[B1WC] Be3Zn3S5Se [P3m1], (0001) plane strained biaxially by +2%: calculated smallest direct gap = 3.361 eV
[HSE06] Sb3Se2 [R-3m], lattice fixed to that of Sb3Te2: calculated band gap Eg = 0.0 eV
[LDA] rock-salt CaO [Fm-3m], +0.8% biaxial strain in the (111) plane: E_strained − E_unstrained = 1.291 meV atom⁻¹, average in-plane stress (tensile positive) = 2.046 GPa
[PET-OMat-S (machine-learned potential)] Mo2Co [I4/mcm]: C44 = 106.3 GPa, Poisson's ratio (Hill) = 0.331, longitudinal sound velocity vl (polycrystalline) = 6.075 km s⁻¹, transverse acoustic velocity vT in polycrystalline form = 3.054 km s⁻¹, Debye temperature (elastic) = 423.2 K